near-interface W_Ga with added H in a-SiO2/a-InGaZnO4 (model 2), 6.8 Å into the amorphous InGaZnO4 from interface 1 / r2SCAN (remark: one site in one model; includes a wider rearrangement of the stack; an unsure charge correction; not checked against measurements) / binding energy relative to interstitial H 5.0 Å into amorphous InGaZnO4, bound positive, Fermi level at the amorphous InGaZnO4 valence band edge: 0.74 eV / energy to release H to an interstitial site 5.0 Å into amorphous InGaZnO4, Fermi level at the CBM of amorphous InGaZnO4: 0.74 eV